Simulation summary

According to HSE06@PBE, the (11-20) facet of SiGe (No. 166) (hydrogen-terminated film, 7.9 Å thick) has a calculated direct band gap of 1.814 eV. According to HSE06@PBE, a sheet of Hf4S3Se5 (No. 8) (N = 2 layers) has a calculated direct band gap of 1.405 eV. According to GGA-PBEsol, the (110) surface of RbAuO (I4/mmm) (20.9 Å film) has a calculated direct band gap of 1.464 eV. At the HSE06@PBE level, the (010) surface of CdHgZnTe3 (Imm2) (6.9 Å film) shows a calculated direct band gap of 1.815 eV.